Simulation summary

Task: estimate the r2SCAN result for Cu2HfGa(0001) surface in P63/mmc, No. 194 (slab: large).
Answer: *H2O adsorption energy ΔE from r2SCAN -1.17 eV, *NH3 adsorption energy ΔE from r2SCAN -1.40 eV and E_ads(H2O) − E_ads(NH3) (r2SCAN) 0.227 eV

Task: estimate the r2SCAN result for SrRuGe(001) surface in P4/nmm, No. 129.
Answer: *H2O adsorption energy ΔE from r2SCAN -0.75 eV, *NH3 adsorption energy ΔE from r2SCAN -0.62 eV and E_ads(H2O) − E_ads(NH3) (r2SCAN) -0.139 eV

Q: What does r2SCAN give for ThCr2Si2-type LaCo2Si2(001) surface?
A: The *H2O adsorption energy ΔE from r2SCAN is -0.80 eV, the *NH3 adsorption energy ΔE from r2SCAN is -0.61 eV and the E_ads(H2O) − E_ads(NH3) (r2SCAN) is -0.193 eV.

Q: What does r2SCAN give for Nd3Ag4Sn4(121) surface in Immm, No. 71?
A: The *H2O adsorption energy ΔE from r2SCAN is -0.94 eV, the *NH3 adsorption energy ΔE from r2SCAN is -1.10 eV and the E_ads(H2O) − E_ads(NH3) (r2SCAN) is 0.164 eV.

Q: What does r2SCAN give for CeCu2Si(131) surface in Cmcm, No. 63?
A: The *H2O adsorption energy ΔE from r2SCAN is -0.86 eV, the *NH3 adsorption energy ΔE from r2SCAN is -0.87 eV and the E_ads(H2O) − E_ads(NH3) (r2SCAN) is 0.010 eV.

Q: What does r2SCAN give for Y2NiSi(100) surface in P21/m, No. 11?
A: The *H2O adsorption energy ΔE from r2SCAN is -0.86 eV, the *NH3 adsorption energy ΔE from r2SCAN is -0.96 eV and the E_ads(H2O) − E_ads(NH3) (r2SCAN) is 0.098 eV.

Q: What does r2SCAN give for the (111) facet of Rh (rhodium)?
A: The *H2O adsorption energy ΔE from r2SCAN is -0.47 eV, the *NH3 adsorption energy ΔE from r2SCAN is -0.99 eV and the E_ads(H2O) − E_ads(NH3) (r2SCAN) is 0.518 eV.

Task: estimate the r2SCAN result for Cu13Si2(113) surface in P-1, No. 2.
Answer: *H2O adsorption energy ΔE from r2SCAN -0.34 eV, *NH3 adsorption energy ΔE from r2SCAN -0.69 eV and E_ads(H2O) − E_ads(NH3) (r2SCAN) 0.353 eV

Q: What does r2SCAN give for W7Mo(110) surface in Im-3m, No. 229?
A: The *H2O adsorption energy ΔE from r2SCAN is -0.67 eV, the *NH3 adsorption energy ΔE from r2SCAN is -1.09 eV and the E_ads(H2O) − E_ads(NH3) (r2SCAN) is 0.425 eV.

Task: estimate the r2SCAN result for the (0001) surface of Y4Rh9Si5 in R-3m.
Answer: *H2O adsorption energy ΔE from r2SCAN -1.06 eV, *NH3 adsorption energy ΔE from r2SCAN -1.11 eV and E_ads(H2O) − E_ads(NH3) (r2SCAN) 0.058 eV

Q: What does r2SCAN give for the (0001) surface of WRu3 in P63/mmc?
A: The *H2O adsorption energy ΔE from r2SCAN is -0.65 eV, the *NH3 adsorption energy ΔE from r2SCAN is -1.05 eV and the E_ads(H2O) − E_ads(NH3) (r2SCAN) is 0.402 eV.

Q: What does r2SCAN give for Ta2W5Mo5 in C2/m, No. 12 (slab: large)?
A: The *H2O adsorption energy ΔE from r2SCAN is -0.76 eV, the *NH3 adsorption energy ΔE from r2SCAN is -1.08 eV and the E_ads(H2O) − E_ads(NH3) (r2SCAN) is 0.316 eV.